Compound & Symmetry & Method & Result \\
\hline
orthorhombic La4CBiTe & Cmcm & r2SCAN+rVV10 & Te 5p projected DOS at the Fermi level (states/eV per Te atom) 0.058 \\
Y4Mg & I4/mmm & DFT (r2SCAN) & E_f 0.0 eV/atom \\